Simulation summary

| Crystal | Symmetry | Case | Theory | Calculated VBM–CBM gap [eV] | expt. |
|---|---|---|---|---|---|
| Cd3H4O5 | P-3m1, trigonal | - | GW (G₀W₀@PBE) | 1.90 | - |
| ZrNb3Mo2C3 | P3m1 | - | DFT-LDA | 0.00 | - |
| SiSbAsO7 | P63, hexagonal | - | r2SCAN+rVV10 | 2.98 | - |
| titanium monosilicide | Cmmm, orthorhombic | +3% biaxial strain in the (001) plane | DFT (PBE) | 0.00 | unstrained TiSi (Pnma): band gap = 0 eV (metallic, no gap) |